- hexagonal Pd$_2$Si, (11$\bar{2}$0) plane strained biaxially by -3%, remaining dimensions unchanged: HSE06 calculated band gap 0.00 eV [measured: unstrained Pd2Si (P-62m): band gap 0 eV (a metal, no gap)]
- MoZrSnS$_6$ in P3m1: HSE06 calculated band gap 0.00 eV
- C$_6$H$_{16}$Al$_2$Cl$_4$N$_2$ in P$\bar{1}$, P = 0.5 GPa: HSE06+D3(BJ) calculated band gap 7.02 eV
- Ag4Ba2SrCaBi4 in C2/m: HSE06 calculated band gap 0.00 eV
- CoCa$_8$ in Fm$\bar{3}$m, uniaxially strained by -0.75% along [110]: GAM calculated band gap 0.00 eV
- CaSF in C2/m: HSE06 calculated band gap 3.47 eV
- AsS in C2/m: HSE06+D3(BJ) (remark: doubtful) calculated band gap 0.60 eV [measured: AsS (α-realgar, P21/c): band gap 2.4 eV]
- InB2N2As in Fmm2: LAK calculated band gap 0.43 eV